Simulation summary

r2SCAN+rVV10 predicts that N-doped Pca2₁ HfO2 with N substituting on 3.12% of the anion sublattice and compensating O vacancies on 1.56% of O sites (lattice-matched to the (001) plane of the polar phase at 0% biaxial strain, in its own lowest-energy orientation, Hf32O61N2 supercell) has a mean Bader charge of Hf of 2.71 e, a mean Bader charge of O of -1.37 e and a mean Bader charge of N of -1.74 e.